First-principles data

La3Y2LuO9 [P3m1], -2.25% biaxial strain in the (10-10) plane / CHGNet 0.3.0 (machine-learned potential) / V/N 15 Å³/atom
trigonal ordered Ga₀.₈₇₅Al₀.₁₂₅Te₀.₃₇₅Se₀.₆₂₅ [P3m1] / MACE-MPA-0+D3(BJ) (machine-learned potential) / C44 13.30 GPa / Hill-averaged Poisson ratio 0.265
hexagonal lead telluride [P6₃/mmc] / PBEsol / bulk modulus K 43 GPa [experiment: PbTe (cubic, Fm-3m): bulk modulus = 41 GPa (polycrystal, 293 K)]
NaLaPb2O6 [P4/mmm] / PBEsol / DOS within ~0.2 eV of E_F 0.186 states/eV per atom